Within r²SCAN, rhombohedral Ca₂Pd₆P (space group R3̄m) is found to have an imaginary part of the interband dielectric function at 3 eV of 12 and an imaginary part of the interband dielectric function at 5 eV of 5.3.
hexagonal BaNi₃Au₂ (space group P6/mmm) was studied in r²SCAN, where its imaginary part of the interband dielectric function at 0.5 eV equals 40, its imaginary part of the interband dielectric function at 0.75 eV equals 35, its imaginary part of the interband dielectric function at 1 eV equals 29, its imaginary part of the interband dielectric function at 1.25 eV equals 27, its imaginary part of the interband dielectric function at 1.5 eV equals 23 and its imaginary part of the interband dielectric function at 2 eV equals 18.